[r2SCAN] LaAuSn (space group P63mc) (remark: doubtful: the average over energy may be far from the value at the Fermi level itself, and can even change the other way): density of states within about 0.2 eV of the Fermi level = 0.197 states/eV per atom
[evGW0@r2SCAN] Ba2LaTaO6 (space group R-3), +1.5% strain along [1-100], no Poisson relaxation (remark: doubtful: the cells may differ in a second way, such as a distortion that only some of them made, so their differences needn't come from the stated change): computed band gap = 5.37 eV
[G0W0+BSE] ordered Ge1.5Si1.5N4 (space group R3), uniaxial [0001] strain of -1.5%: refractive index at 589 nm with excitons = 2.168
[PBEsol+DMFT] TiFe2Al (space group P4/mmm): largest lasting moment of a d shell in the paramagnet = 0.396 μB, largest instantaneous moment of a d shell = 1.698 μB, mass enhancement of the quasiparticles = 1.541